Computed values

Compound  System  Theory  Remark  Hf-177 isotropic HFCC [MHz]  Axial hyperfine constant b of hafnium-177 with A∥ = a + 2b [MHz]
m-HfO2  point defect V_O, charge +1, spin 1/2, on the O site with 3 Hf at a mean 2.08 Å, about C1 symmetry, nucleus: Hf with 6 O at 2.03 to 2.17 Å, 4.1 Å from the atom with the most spin  PBEsol on HSE06 geometries  hardly checked against measurements for such a metal; the orbital term is left out, and may be large; the isotropic part lacks core polarization  114  9.09